Simulation summary

[PBEsol+D3(BJ)] Se (space group Pm-3m), substitutional P atom, sublattice concentration 1/32 (remark: doubtful: it includes the strain energy of another functional's geometry): substitution energy = 0.34 eV